Simulation summary

Q: What does GGA-PBEsol give for NaAgI₆ (P-1, No. 2)?
A: The min. optical phonon freq. at Γ (imag. as negative) is 13.16 1/cm.

Q: What does PET-OMat-S (machine-learned potential) give for TiRu6Al5 (Cmmm)?
A: The min. optical phonon freq. at Γ (imag. as negative) is 96.39 1/cm.

Task: estimate the MACE-MPA-0 (machine-learned potential) result for TiNbMo5 (Fmm2).
Answer: min. optical phonon freq. at Γ (imag. as negative) 54.46 1/cm

Q: What does HSE give for BaRhIrSn2 (I-4m2)?
A: The min. optical phonon freq. at Γ (imag. as negative) is 87.68 1/cm.

Q: What does EAM (force field) give for ZrNi₅Ag₂ (I4/mmm, No. 139)?
A: The min. optical phonon freq. at Γ (imag. as negative) is 89.84 1/cm.

Task: estimate the HSE result for PbAuF₅ (P-1, No. 2).
Answer: min. optical phonon freq. at Γ (imag. as negative) -56.10 1/cm

Task: estimate the EAM (force field) result for FeCoNi₄ (C2/m, No. 12).
Answer: min. optical phonon freq. at Γ (imag. as negative) 158.6 1/cm

Task: estimate the PET-MAD-S 1.6 (machine-learned potential) result for L12 TiAl3 (Pm-3m) (-1% uniaxial strain along [110]).
Answer: min. optical phonon freq. at Γ (imag. as negative) 280.4 1/cm

Task: estimate the PET-OMAD-S (machine-learned potential) result for Rb₂SrCdP₂ (P-4m2, No. 115).
Answer: min. optical phonon freq. at Γ (imag. as negative) 54.88 1/cm

Q: What does PET-OMat-S+D3(BJ) (machine-learned potential) give for Al2PAs (R-3m)?
A: The min. optical phonon freq. at Γ (imag. as negative) is 51.14 1/cm.

Q: What does GGA-PBEsol give for LiNbRhTl (F-43m, No. 216)?
A: The min. optical phonon freq. at Γ (imag. as negative) is 153.4 1/cm and the extraordinary minus ordinary refractive index is 0.000.

Task: estimate the SevenNet-l3i5 (machine-learned potential) result for FeCo2Ni (P2/m).
Answer: min. optical phonon freq. at Γ (imag. as negative) 86.89 1/cm

Q: What does PET-OMat-S (machine-learned potential) give for Ca₂CN₂H₂ (P-3m1, No. 164)?
A: The min. optical phonon freq. at Γ (imag. as negative) is 104.1 1/cm.

Q: What does GGA-PBEsol give for ZnAl₂B₆ (P6/mmm, No. 191)?
A: The min. optical phonon freq. at Γ (imag. as negative) is 159.5 1/cm.

Q: What does rVV10 give for C₄H₃BrN₂ (P2₁/c, No. 14) (P = 1 GPa)?
A: The min. optical phonon freq. at Γ (imag. as negative) is 27.21 1/cm.

Task: estimate the MACE-MPA-0 (machine-learned potential) result for Nb2Fe3Co (R-3m).
Answer: min. optical phonon freq. at Γ (imag. as negative) 106.3 1/cm